DFT results

According to DFT-r2SCAN, P₂O₅ (phosphoric anhydride) (Fdd2) has a static dielectric constant of 4.7.
At the DFT-r2SCAN level, NaCd₂InSeS₃ (Cm) shows a static dielectric constant of 8.3.
At the DFT-r2SCAN level, Zr3GeO8 (I-42m) (+1% biaxial strain in the (110) plane) shows a static dielectric constant of 23.4.
According to DFT-PBEsol, In₃Ga₂AlP₆ (C222) (remark: doubtful) has a static dielectric constant of 13.1.
At the DFT-PBEsol level, CaPdSb₂O₆ (R3) (remark: doubtful) shows a static dielectric constant of 16.6.
At the DFT-PBEsol level, MgZn₂Se₃ (Pmn2₁) shows a static dielectric constant of 9.2.
According to DFT-r2SCAN, ScCuSnS₃ (P2₁/m) has a static dielectric constant of 31.1.
According to DFT-r2SCAN, BaSrMgMoO₆ (F-43m) (at 5 GPa) has a static dielectric constant of 23.4.
At the r²SCAN+D3(BJ)-ATM level, Si₂CN₄ (Aea2) (+2.25% shear strain between [001] and [100]) shows a static dielectric constant of 6.3.
According to DFT (LDA), alpha-beryllium monoxide (+1% biaxial strain in the (10-10) plane) has a static dielectric constant of 7.0. In the lab, unstrained BeO (P63mc) shows a static permittivity of 6.8 (99.5% BeO ceramic).
According to DFT-r2SCAN, NaRhS₂ (P-3m1) has a static dielectric constant of 12.0.
According to DFT-PBEsol, Mg₂LaNbO₆ (R3) has a static dielectric constant of 20.2.